Computed values

We ran r2SCAN+rVV10 on Pca2₁ Hf0.5Zr0.5O2 with 6.25% Cr on cation sites, compensated by vacancies on 1.56% of O sites (stress-free, one quasi-random Hf15Zr15Cr2O63 cell) and found that its CN_eff(Cr) is 5.4, its mean bond distance of Cr to its bonded neighbours is 2.002 Å, its CN_eff(Hf) is 6.6, its mean bond distance of Hf to its bonded neighbours is 2.125 Å, its CN_eff(Zr) is 6.6 and its mean bond distance of Zr to its bonded neighbours is 2.139 Å.